DFT results

HSE06@PBE predicts that neutral antisite S on the Se sublattice (site 3 of 5) in Cd$_6$SSe$_5$ in P3m1, no. 156 (36-atom supercell) has a calculated largest eigenvalue gap in the neighborhood of the Fermi level of 1.468 eV and a calculated E$_{LUMO}$ − E$_{HOMO}$ of 1.468 eV.
revPBE predicts that substitutional Sb on the Si site in Ca$_2$Mg$_3$Si in R$\bar{3}$m, no. 166 (1/4 substitution) has a density of electronic states g(E) within roughly 0.4 eV on either side of the Fermi level of 0.610 states/eV per atom.
r2SCAN gives substitutional Bi on the Mo site in ordered W$_{0.5}$Mo$_{0.5}$S$_{0.5}$Te$_{1.5}$ in P3m1, no. 156 (1/4 substitution) (remark: doubtful: it includes the strain energy of another functional's geometry) a substitutional energy of 3.74 eV.
LDA predicts that a two-dimensional crystal of TiS$_2$ in P6$_3$/mmc, no. 194 (1-layer-thick film) has a cleaving energy of 0.27 J m-2.
PW91 predicts that a FeSb$_2$(001) slab in Pnnm, no. 58 (film thickness 7.8 Å) (remark: doubtful) has a density of electronic states g(E) within roughly 0.2 eV on either side of the Fermi level of 0.865 states/eV per atom.
RPBE gives a GaBP$_2$(11$\bar{2}$0) slab in P3m1, no. 156 (film thickness 7.0 Å) a CBM depth below vacuum of 4.12 eV.
PBE+D3(BJ) gives a neutral Ga vacancy in GaP (P-rich limit, 32-atom supercell) (remark: doubtful: it includes the strain energy of another functional's geometry) a ΔE$_f$ of 3.73 eV.
PBEsol gives Hf$_2$TiSiO$_8$ in P2, no. 3 a calculated energy gap of 2.69 eV.
PBE gives a hexagonal NbSi$_2$(0001) slab (film thickness 10.9 Å) (remark: doubtful: it includes the strain energy of another functional's geometry) a surface energy σ of 2.27 J m-2.
PBE predicts that SnGe$_2$N$_4$ in P2$_1$/m, no. 11 (remark: doubtful) has a one-third of the trace of the high-frequency dielectric tensor of 5.894.
PBEsol predicts that substitutional In on the Ti site in TiSiO$_4$ in F$\bar{4}$3m, no. 216 (1/4 substitution) has a cell parameter a of 8.016 Å, an average bond length at the dopant site (4 nearest neighbors) of 1.979 Å and a relative change in volume per atom of 4.149 %.
r2SCAN+D3(BJ)-ATM gives ordered Cs$_2$Sn$_{0.5}$Ge$_{0.5}$I$_{3.5}$Cl$_{2.5}$ in P1, no. 1 a mixing energy relative to Cs$_4$SnGeCl$_{12}$ and Cs$_4$SnGeI$_{12}$ in the R$\bar{3}$m structure of 26.00 meV atom⁻¹.